Simulation summary

1. MgZnO2 (Pmc2₁) containing 6.6×10²⁰ cm⁻³ Ga dopants on Zn sites (Ga occupancy of 3.12% of the Zn sites), ordered alloy, periodic array of neutral dopants, at the undoped r2SCAN lattice, no spin-orbit coupling: DFT-r2SCAN (remark: not checked against measurements) number of free electrons per dopant 1
2. bare Cu(110), ordered monolayer of the carboxylic acid C13H26O2 (R-COOH → RCOO* + ½ H2, R = dodecyl), 4.46 molecules per nm², 2 per cell: BEEF-vdW on rev-vdW-DF2 geometries (remark: this kind of calculation missed its lab check; such changes were mostly too negative; a thicker slab binds a little more weakly) change in work function on coating -0.30 eV
3. In-Ga-Zn oxide (amorphous, 1:4:1 metal atomic ratio), Ga atom (with a share of the trapped electrons; neighbours O at 1.91, 1.93 and 1.97 Å; nearest metal Zn at 2.56 Å; 3.16 Å from the defect) at interstitial H (charge -1; as a hydroxyl; nearest metals Ga at 2.4 Å, Ga at 2.6 Å, Zn at 2.7 Å, Ga at 2.8 Å and In at 3.0 Å): LAK on r2SCAN geometries (remark: such values missed their lab check; a learned potential made the glass; it may ionize in a larger cell; metals trap two of the electrons, and in HSE06 such forms are almost never as stable as charge +1) quadrupole coupling C_Q of ⁷¹Ga -17.9 MHz, field-gradient asymmetry η 0.33
4. 4H-silicon carbide, Si-site Mg complexed with C-site Cl (Mg(Si)–Cl(C)), in its lowest form at each charge: DFT-HSE06 (remark: not checked against measurements) lowest principal value of the elastic dipole (positive if it expands the crystal) (charge +1, Fermi level at the valence band top) 16.9 eV, middle principal value of the elastic dipole (positive if it expands the crystal) (charge +1, Fermi level at the valence band top) 23.4 eV, highest principal value of the elastic dipole (positive if it expands the crystal) (charge +1, Fermi level at the valence band top) 26.8 eV
5. Ge(100)-(2×1) surface made up of H–Ge–Ge–OH dimers with all OH groups on one side of the row, band of the Ge-O stretch of OH bonded to Ge (2 modes per cell) at the reacting site after the step O-H* + MoO2Cl2 → O-MoO2Cl* + HCl, 1.3 nm² cell: r2SCAN+rVV10 (remark: not checked against measurements; the product may have lower forms) infrared intensity (per cell, field normal to the surface) 31 km/mol
6. rock-salt magnesium oxide, O-site C (C(O)), net spin 0 μB at charge +6 and 1 μB at charge +5: DFT-r2SCAN (remark: it has rearranged away from the named sites; one charge is never the lowest (negative U); an unsure charge correction; one charge would lose its carrier to a band; the carrier changes its orbital on the way; such barriers missed their lab check, and real ones can be far lower) classical capture barrier from the configuration-coordinate curves (hole capture at charge +5) 1.13 eV
7. the reactant complex of the gas-phase reaction Ti(N(CH3)2)4 + cyclo[NHSiH2NHSiH2] → Ti(NHSiH2NHSiH2N(CH3)2)(N(CH3)2)3, singlet; second reactant: a molecular model of a silazane ring of two Si; surface modeled: silicon nitride: r2SCAN-D4//ωB97X-D3(BJ) (remark: not checked against measurements; a structure keeps a stray imaginary mode) enthalpy at 298 K relative to the separated reactants -32.0 kJ/mol
8. the reaction 3 NiCp(NO)(g) + AlCl3(g) → Ni3Al(s) + 6 C2H2(g) + 3 CO(g) + 3/2 N2(g) + 3 HCl(g): RPBE//rev-vdW-DF2 (remark: this method missed its lab check, putting depositions too far uphill) electronic reaction energy 10.22 eV, reaction free energy with each gas at 1 bar (200 °C) 2.05 eV, reaction free energy with each gas at 1 bar (300 °C) 0.56 eV, reaction free energy with each gas at 1 bar (400 °C) -0.95 eV
9. (001)-oriented ferroelectric BaTiO3 film (P4mm) sandwiched between short-circuited VN(001) electrodes, 16 cation planes thick, ending in TiO2 below and BaO above, rock-salt VN strained to fit the film, abrupt single-domain model, polarized toward the top interface: r2SCAN+rVV10 (remark: not checked against measurements; carriers spilled into the film in r2SCAN+rVV10, so barriers and fields reflect a pinned band edge, not the interface) out-of-plane electric field in the film (negative if it opposes the polarization) 0.3 MV/cm
10. bixbyite indium oxide, In-site Ba (Ba(In)), S6-symmetric In site, charge -1, no free-carrier scattering: PBEsol (partly with r2SCAN force constants) + T-matrix and Boltzmann transport (remark: the same calculation in r2SCAN missed its lab check on dopants that give free carriers; the defect's scattering is probably a little low; rough, as an atom is too loosely held to be harmonic) threshold defect concentration (lowering the lattice thermal conductivity at 300 K by 10%) 1.4e+19 cm⁻³, threshold defect concentration (lowering the lattice thermal conductivity at 300 K by 50%) 4.3e+20 cm⁻³
11. Si diffusion along the Σ19 (116)[1-10] symmetric tilt grain boundary in bcc Mo: DFT-r2SCAN (remark: this method missed its lab check; may depend on the cell's width) activation energy including any defect formation (along [33-1]) 3.95 eV, activation energy in the easiest direction minus the bulk's -2.71 eV, activation energy in the easiest direction minus the bulk's, plus the segregation energy -4.33 eV
12. amorphous InGaZnO4 generated with a cooling rate of 270 K/ps, O atom (of a hydroxyl; neighbours In at 2.10 Å (which has 5 O), Zn at 2.14 Å (4 O), Zn at 2.23 Å (4 O); H at 0.975 Å; 0.97 Å from the defect) at interstitial H (charge +1; as a hydroxyl; nearest metals Zn at 2.3 Å, Zn at 2.6 Å, In at 2.7 Å, Ga at 2.7 Å and Zn at 2.7 Å): r2SCAN ΔSCF (remark: a learned potential made the glass; without the cell's charged background, about 0.2 eV higher per unit of positive charge) core-level O 1s binding-energy shift (relative to its element's mean in the defect-free film) 1.51 eV
13. SiH2I2* → SiH2I* + I* on Si-terminated C54-TiSi2(111) with preadsorbed CH3CH(CH3)O at 4.4 nm⁻², 1.36 nm² cell: RPBE//rev-vdW-DF2 (remark: the surface itself rearranges; the layer rearranges into a lower form than its reference; an adsorbed state may be short-lived; the layer has a lower arrangement that the search missed; counts from the reactant's rearranged layer; the top may be too high, as its layer is in a higher form than the reactant's; the search may have missed a lower arrangement of the layer; getting through the layer probably has a higher barrier; no saddle, and the path may rise further; the reactant is unbound in this method, so this means little) energy of the proposed path's top above the adsorbed reactant 2.36 eV
14. a-Si3N4 (NH2 areal density = 4.3 nm⁻², NH areal density = 4.3 nm⁻²), etch step (*N)2(*NH)Si(NH2) + HF(g) + H2O(g) → (*N)(*NH)SiF(NH2) + *NH + H2O(g) (HF breaking the Si-N back bond (to *N), with H2O as the proton's relay), at the Si that starts bonded to N at 1.71, N at 1.71, N at 1.81 and N at 1.85 Å, whose 1.81 Å bond breaks, 1.16 nm² cell: transition-state theory on RPBE//r2SCAN+rVV10 (remark: r2SCAN+rVV10 missed its lab check on barriers; a lower path may exist; its edge-sharing tetrahedra may be unusually reactive; one patch of a glass that a learned potential made; one site of one small amorphous model; the surface is metastable, as it has a lower form) log10 of the rate constant of crossing the barrier in s⁻¹ (from the adsorbed state, 25 °C) -12.0, log10 of the rate constant of crossing the barrier in s⁻¹ (from the adsorbed state, 250 °C) -1.4, log10 of the rate constant of crossing the barrier in s⁻¹ (from the adsorbed state, 600 °C) 4.3
15. titanium dioxide (I41/amd), anatase structure, in shear on (010) along [100], other stresses relaxed: DFT-r2SCAN (remark: past the first instability in r2SCAN) stiffness of the softest long-wavelength acoustic wave (at 17.5% shear strain) -75.9 GPa, stiffness of the softest long-wavelength acoustic wave (at 21% shear strain) 25.8 GPa, stiffness of the softest long-wavelength acoustic wave (at 35% shear strain) -18.2 GPa
16. wurtzite AlN (P63mc), B on Al's site next to Sc on Al's site, charge +1, spin 1/2, about Cs symmetry, nucleus: Sc with 4 N at 2.03 to 2.12 Å, part of the defect, 3.01 Å from the atom with the most spin: DFT-HSE06 (remark: not checked against measurements) quadrupole coupling eQVzz/h of ⁴⁵Sc -11.6 MHz, field-gradient asymmetry η 0.42